Calculated properties

1. bare Ta(110), ordered monolayer of the amine C8H19N (R-NH2 → RNH2*, R = octyl): optB88-vdW on rev-vdW-DF2 geometries (remark: not checked against measurements; a small difference, which magnifies errors) ΔE per added molecule (3.72 → 4.35 molecules/nm², ΔE < 0 favorable) -1.4 eV, ΔE per added molecule (4.35 → 5.21 molecules/nm², ΔE < 0 favorable) -1.6 eV
2. clean platinum (111) surface, ordered monolayer of the sulfonic acid C4H10O3S (R-SO3H → RSO3* + ½ H2, R = butyl): rev-vdW-DF2 (remark: not checked against measurements; a small difference, which magnifies errors; at one density or more, includes a rearrangement of the surface) ΔE per added molecule (3.75 → 4.28 molecules/nm², ΔE < 0 favorable) -1.2 eV, ΔE per added molecule (4.28 → 5.00 molecules/nm², ΔE < 0 favorable) 0.0 eV
3. clean rutile TiO$_{2}$ (110) surface, ordered monolayer of the alcohol C10H5F17O (R-OH → RO* + H*, R = 1H,1H,2H,2H-perfluorodecyl, H* on a surface anion): BEEF-vdW on rev-vdW-DF2 geometries (remark: not checked against measurements; sensitive to the slab's thickness; a small difference, which magnifies errors; at one density or more, protons moved, so the layer isn't quite the equation's product) ΔE per added molecule (2.61 → 3.49 molecules/nm², ΔE < 0 favorable) -2.0 eV
4. adsorbate-free ZrN(100), ordered monolayer of the carboxylic acid C5H10O2 (R-COOH → RCOO* + ½ H2, R = butyl): rev-vdW-DF2 (remark: not checked against measurements; a small difference, which magnifies errors) ΔE per added molecule (3.18 → 3.82 molecules/nm², ΔE < 0 favorable) -2.8 eV, ΔE per added molecule (3.82 → 4.77 molecules/nm², ΔE < 0 favorable) -3.1 eV
5. clean (-111) surface of monoclinic ZrO$_{2}$, ordered monolayer of the thiol C11H22S (R-SH → RS* + H*, R = undec-10-enyl, H* on a surface anion): rev-vdW-DF2 (remark: not checked against measurements; a small difference, which magnifies errors; at one density or more, protons moved, so the layer isn't quite the equation's product) ΔE per added molecule (2.25 → 4.51 molecules/nm², ΔE < 0 favorable) -1.5 eV
6. clean cobalt (0001) surface, ordered monolayer of the phosphonic acid C10H6F17O3P (R-PO(OH)2 → RPO3* + H2, R = 1H,1H,2H,2H-perfluorodecyl): rev-vdW-DF2 (remark: not checked against measurements; a small difference, which magnifies errors) ΔE per added molecule (2.72 → 3.17 molecules/nm², ΔE < 0 favorable) -2.0 eV, ΔE per added molecule (3.17 → 3.81 molecules/nm², ΔE < 0 favorable) -2.2 eV